Q: What does transition-state theory with Eckart tunneling on ωB97M-V//ωB97X-D3(BJ) give for the gas-phase abstraction Ir(EtCp)(CO)2 + H → Ir(cyclo[C(CHCH3)CHCHCHCH])(CO)2 + H2 (remark: not checked against measurements)?
A: The log10 of the rate constant in cm³ molecule⁻¹ s⁻¹ (100 °C, high-pressure limit) is -14.4, the log10 of the rate constant in cm³ molecule⁻¹ s⁻¹ (200 °C, high-pressure limit) is -13.7, the log10 of the rate constant in cm³ molecule⁻¹ s⁻¹ (300 °C, high-pressure limit) is -13.2 and the log10 of the rate constant in cm³ molecule⁻¹ s⁻¹ (400 °C, high-pressure limit) is -12.8.

Q: What does ωB97M-V/SMD//B3LYP-D4 give for the aqueous reaction SiF3(SiH2F) + H2O2 → SiF3(OSiH2F) + H2O (undissociated molecules at 1 mol/L in pure water, no explicit solvent) (remark: checked against only a few measurements)?
A: The Gibbs energy of reaction at 25 °C is -575.2 kJ/mol and the electronic energy of reaction is -591.6 kJ/mol.

Q: What does HSE06-D3(BJ)//r²SCAN+rVV10 give for the reaction Cu* + 2 Cl* + 2 SMe2(g) → Cu vacancy + CuCl2(SMe2)2(g) at a top Cu atom (originally bonded to 4 Cl) on (001) CuCl2 surface (1.67 nm² surface cell) (remark: not checked against measurements; a lower magnetic state may exist; its electronic state is in doubt)?
A: The overall reaction energy per atom removed is 1.58 eV.

Q: What does PBEsol ΔSCF on r²SCAN+rVV10 geometries give for an N atom (bonded to 2 C and Mo, and to Mo of the surface; one of 2 alike) of intact adsorbed Mo(NtBu)2(NMe2)2 on bare Mo(110) slab (surface coverage 0.65 nm⁻²) (remark: its lab check passed, but had no case like this; at best metastable, as a reacted form is lower)?
A: The core-level N 1s binding energy (from the Fermi level, calibrated to one measured line) is 398.73 eV.

Q: What does DFT-r2SCAN give for an O atom (bonded to 2 In and 1 Zn; 3.13 Å from the defect) at an O vacancy with one H 4.2 Å away (charge -1; as H on metal; the missing O was bonded to 2 In and 1 Zn; the metals nearest to the vacant site are In at 1.6 Å, In at 1.8 Å, Zn at 2.2 Å, Zn at 2.6 Å and In at 3.4 Å) in low-density non-crystalline InGaZnO4 (mass density 5.24 g/cm³) (remark: such values missed their lab check; a learned potential made the glass; metals trap two of the electrons, and in HSE06 such forms are almost never as stable as charge +1)?
A: The quadrupole coupling C_Q of ¹⁷O is 5.58 MHz and the field-gradient asymmetry η is 0.69.

Q: What does DD-PBE0 on HSE06 geometries give for the (Cu_i + C_O) complex in corundum (Al2O3) (charge +1, spin 1, about C1 symmetry, nucleus: Al with 5 O at 1.83 to 2.03 Å and 1 C at 2.11 Å, 2.11 Å from the atom with the most spin) (remark: the isotropic part lacks core polarization)?
A: The isotropic ²⁷Al hyperfine coupling a is 43.2 MHz and the axial ²⁷Al hyperfine coupling b (A∥ = a + 2b) is 5.70 MHz.

Task: estimate the r²SCAN+rVV10 on rev-vdW-DF2 geometries result for an ordered monolayer of the thiol C12H26S (R-SH → RS* + H*, R = dodecyl, H* on a surface anion) on adsorbate-free MgO(100) (areal density 4.55 nm⁻², 2-molecule supercell) (remark: not checked against measurements; protons moved, so the layer isn't quite the equation's product).
Answer: reaction energy per molecule (from the uncoated surface and the gas, negative if favourable) -1.59 eV

Task: estimate the RPBE on r²SCAN geometries result for an extra Sn atom in amorphous Ni55W45 (relaxed from the largest voids, mean over sites) (remark: the same calculation in r2SCAN missed its lab check; a learned potential made the glass; other atoms move most in some hops; single hops understate the barrier to diffusion).
Answer: barrier of the easiest single hop 1.95 eV